formula  case  theory  remark  quadrupole coupling C_Q of ¹⁷O [MHz]
amorphous InGaZnO4 (cooled at 3 K/ps)  O atom (bonded to 1 In, 2 Ga and 1 Zn; to 2 Ga and 1 Zn without the defect; 3.83 Å from the defect) at an O vacancy with one H 2.1 Å away (charge -1; as H on metal; the missing O was bonded to 2 In, 1 Ga and 1 Zn; the metals nearest to the vacant site are In at 1.3 Å, In at 2.1 Å, Ga at 2.3 Å, Zn at 2.7 Å and Ga at 3.4 Å)  LAK on r²SCAN geometries  such values missed their lab check; a learned potential made the glass; metals trap two of the electrons, and in HSE06 such forms are almost never as stable as charge +1  -3.81